Computed values

LAK on r2SCAN geometries predicts that a Zn atom (bonded to 5 O at 1.92 to 2.13 Å) in amorphous InGaZnO4 (cooled at 270 K/ps) (defect-free, quenched sample 3) (remark: such values missed their lab check; a learned potential made the glass) has a ⁶⁷Zn C_Q of -24.5 MHz.